DFT results

[HSE06] Sc2GeS (I41/amd, tetragonal): theoretical density = 4.17 g cm⁻³, energy above the convex hull of competing phases = 1 meV atom⁻¹
[r²SCAN] V4CN (C2/m, monoclinic): theoretical density = 6.01 g cm⁻³, energy above the convex hull of competing phases = 28 meV atom⁻¹, cohesive energy = 5.99 eV per atom, density of states at the Fermi energy = 0.57 per eV per atom
[r²SCAN] ScZrN2 (P4/mmm, tetragonal): theoretical density = 5.83 g cm⁻³, energy above the convex hull of competing phases = -7 meV atom⁻¹, cohesive energy = 6.93 eV per atom, density of states at the Fermi energy = 0.21 per eV per atom
[r²SCAN] Ti4SnSi3 (P21/m): theoretical density = 5.07 g cm⁻³, energy above the convex hull of competing phases = 138 meV atom⁻¹, cohesive energy = 5.08 eV per atom, density of states at the Fermi energy = 0.30 per eV per atom